{"formula": "AlEt2Cl adsorbed on bare Cu(111)", "case": "molecular adsorbate, areal density 1.14 nm⁻²", "xc": "vdW-DF2", "shortest Cl-Cu bond length between adsorbate and surface [Å]": 2.65}